According to r²SCAN+U, Mg₁₅CoO₁₆ (R3̄m) has a mean linear CTE at 300 K (r2SCAN+U, full QHA) of 11.4 ppm/K and a percentage of the positive CTE contribution offset by negative-Grüneisen modes at 300 K (r2SCAN+U) of 0.00 %.
At the r²SCAN+U level, Zn₃FeB₆O₁₃ (Cm) shows a mean linear CTE at 300 K (r2SCAN+U, full QHA) of 3.3 ppm/K, a percentage of the positive CTE contribution offset by negative-Grüneisen modes at 300 K (r2SCAN+U) of 2 % and a thermoelastic relaxation strength at 300 K (r2SCAN+U) of 2.17 parts per thousand.
At the r²SCAN+U level, CaMn4O5 (R-3m) shows a mean linear CTE at 300 K (r2SCAN+U, full QHA) of 14.3 ppm/K and a percentage of the positive CTE contribution offset by negative-Grüneisen modes at 300 K (r2SCAN+U) of 0.00 %.
According to r²SCAN+U, RhTiSbO₆ (P4₂nm) has a mean linear CTE at 300 K (r2SCAN+U, full QHA) of 3.8 ppm/K, a percentage of the positive CTE contribution offset by negative-Grüneisen modes at 300 K (r2SCAN+U) of 6 % and a ratio of lattice thermal conductivity to linear thermal expansion coefficient at 300 K (r2SCAN+U) of 5.94 MW/m.
According to r²SCAN+U, Er₂Mo₂O₇ (I4₁/a) has a mean linear CTE at 300 K (r2SCAN+U, full QHA) of 10.9 ppm/K and a percentage of the positive CTE contribution offset by negative-Grüneisen modes at 300 K (r2SCAN+U) of 0.00 %.
At the r²SCAN+U level, Li₂VO₃ (C2/m) shows a mean linear CTE at 300 K (r2SCAN+U, full QHA) of 19.8 ppm/K, a percentage of the positive CTE contribution offset by negative-Grüneisen modes at 300 K (r2SCAN+U) of 0.00 % and a mismatch between 17 × 10⁻⁶/K and the mean linear thermal expansion at 300 K by r2SCAN+U of 1.0 10⁻⁶/K.
At the r²SCAN+U level, Cd3MnO4 (I4/mmm) shows a mean linear CTE at 300 K (r2SCAN+U, full QHA) of 14.8 ppm/K and a percentage of the positive CTE contribution offset by negative-Grüneisen modes at 300 K (r2SCAN+U) of 0.00 %.
At the r²SCAN+U level, CuBe₃AlO₅ (R3m) shows a mean linear CTE at 300 K (r2SCAN+U, full QHA) of 5.3 ppm/K, a percentage of the positive CTE contribution offset by negative-Grüneisen modes at 300 K (r2SCAN+U) of 2 %, a CLTE along the lowest-expansion direction (300 K, r2SCAN+U) of 4.2 ppm/K and a largest principal coefficient of thermal expansion α_max at 300 K from r2SCAN+U of 5.7 ppm/K.